Crystal, Symmetry, System, Method, Result
Au3Sn intermetallic, Pmmn, -, HISS, computed Eg 0.0 eV
C16H22N2O4S, P1, at 4 GPa, optB88-vdW, hole conductivity effective mass (directional harmonic mean) 0.804 m₀